Calculated properties

Within a photovoltaic cell's simulation (drift-diffusion, with G0W0's gap and AMSET on r2SCAN's bands), MgCdGe2P4 (I-4, no. 82) (light: 520, lifetime: 1, gap: G0W0, bands: semilocal) is found to have a cell efficiency under the laser at 520 nm of 53.0 %, an open-circuit voltage under the laser at 520 nm of 1.70 V, a short-circuit current per watt under the laser at 520 nm of 379 mA/W and a fill factor under the laser at 520 nm of 82 %.